Calculated properties

According to HSE, O4TiZr [I41/amd, #141] has a magnetic moment of 0.00 μ_B/atom.
According to r²SCAN, LuMg2TaN4 [P2/c] has a magnetic moment of 0.00 μ_B/atom.